| crystal | space group | case | method | remark | result |
|---|---|---|---|---|---|
| hexagonal Co₂AsTe₂ | P6₃/mmc | 2D form, 3 ML | LDA | - | DOS within ~0.2 eV of E_F 0.561 states/eV per atom |
| tetragonal silver copper thallium chloride AgCuTl₂Cl₆(100) surface | I4/mmm | 6.9 Å thick | HSE06 | doubtful: this k-mesh is coarse for a metal | E_vac − E_VBM 7.11 eV |
| tetragonal intermetallic MgZrPd₂(110) surface | P4/mmm | 4.5 Å thick | PBEsol | - | E_surf 1.31 J m-2 |
| orthorhombic barium oxide BaO₂ | Cmce | neutral Ba-site vacancy (V_Ba) (site 1 of 2), 24-site supercell | r2SCAN | - | net spin magnetic moment per cell 2 Bohr magnetons; highest spin magnetic moment among all atomic sites 0.287 Bohr magnetons |